Crystal & Space group & Method & Longitudinal wave speed c$_{L}$ in a polycrystal [km/s] & Polycrystalline transverse sound velocity [km/s] & θ$_{D}$ from elastic constants [K] \\
\hline
tetragonal BeZnS$_{2}$ & P$\bar{4}$m2, tetragonal & DFT (PBEsol) & 6.580 & 3.667 & 476.5 \\
cubic TiRh$_{7}$ & Fm$\bar{3}$m, cubic & GFN1-xTB (tight binding) & 5.335 & 3.042 & 416.0 \\
cubic MoIn$_{4}$ & Im$\bar{3}$m, cubic & MACE-MPA-0 (machine-learned potential) & 4.175 & 2.339 & 262.9 \\
monoclinic WNiPd$_{3}$ & Cm, monoclinic & DFT (PBEsol) & 5.216 & 2.611 & 363.5 \\
orthorhombic Ta$_{2}$MoWN$_{4}$ & Amm2, orthorhombic & DFT (PBEsol) & 6.803 & 3.840 & 584.4 \\
Ru4Zr3Ge & Im-3m & DFT (PBEsol) & 5.806 & 3.046 & 403.4 \\
OsPdP & F-43m & PET-OMat-S (machine-learned potential) & 5.232 & 2.633 & 358.4 \\
cubic Rb$_{2}$HgTe & Fm$\bar{3}$m, cubic & PET-OMat-S+D3(BJ) (machine-learned potential) & 2.248 & 1.299 & 126.9 \\
monoclinic In$_{6}$P$_{4}$SbAs & Cm, monoclinic & PET-MAD-S 1.6+D3(BJ) (machine-learned potential) & 4.317 & 2.271 & 251.5 \\
cubic ScZr$_{3}$O & Pm$\bar{3}$m, cubic & MACE-MPA-0 (machine-learned potential) & 5.562 & 3.123 & 388.8 \\
orthorhombic MoIrGe & Imma, orthorhombic & DFT (PBEsol) & 5.132 & 2.447 & 334.8 \\
tetragonal Rh$_{5}$PtAu$_{2}$Zn$_{4}$ & I4/mmm, tetragonal & DFT (PBEsol) & 4.645 & 2.161 & 300.6 \\
monoclinic Cu$_{2}$ZnI$_{3}$Cl & Cm, monoclinic & DFT (PBEsol) & 3.008 & 1.602 & 175.9 \\
Co5Ga & Cmmm & DFT (PBEsol) & 5.903 & 3.001 & 453.1 \\
Fe3In & Pm-3m & MACE-MPA-0 (machine-learned potential) & 5.336 & 2.827 & 390.4 \\
orthorhombic FeGa$_{2}$ & Pmmm, orthorhombic & HSE06 hybrid DFT & 4.523 & 2.631 & 341.3 \\
Sn2SiGe & Imm2 & DFT (PBEsol) & 4.459 & 2.567 & 280.6 \\
trigonal Zr$_{2}$TaRh$_{9}$ & P$\bar{3}$m1, trigonal & DFT (PBEsol) & 6.043 & 3.417 & 462.4 \\
tetragonal Mn$_{2}$InAl & P4/mmm, tetragonal & DFT (PBEsol) & 5.670 & 3.238 & 440.5 \\
orthorhombic MoGeSi & Fdd2, orthorhombic & DFT (PBEsol) & 6.503 & 3.596 & 494.4 \\
Rb2Zn2OSeS & Cm & DFT (PBEsol) & 3.588 & 2.081 & 243.6 \\
NiIn4 & Pm-3m & PET-OMat-S (machine-learned potential) & 3.219 & 1.548 & 176.9 \\
trigonal Mg$_{5}$ZnTe$_{6}$ & P31m, trigonal & DFT (PBEsol) & 3.680 & 1.750 & 183.7 \\
tetragonal Sn$_{8}$GeSi & I$\bar{4}$, tetragonal & DFT (PBEsol) & 3.860 & 2.181 & 227.8 \\